Within r2SCAN+SOC, K2Zn3O4 (space group C2/c) is found to have a valence spin splitting of 0.00 meV, a valence spin splitting coefficient α of 0.00 eV Å, a conduction spin splitting of 0.00 meV and a conduction spin splitting coefficient α of 0.00 eV Å.